Calculated properties

α-cristobalite SiO2(101) with 4.9 NH2 per nm², etch step (*O)3Si(OH) + H2O(g) → (*O)2Si(OH)2 + *OH (H2O breaking the Si-O back bond), 1.63 nm² cell by HSE06-D3(BJ)//r2SCAN+rVV10 (remark: not checked against measurements; the surface is metastable, as it has a lower form) -> pre-reaction adsorption energy (negative = favorable) -0.55 eV, reaction energy ΔE_r (product relative to isolated reactants) -0.01 eV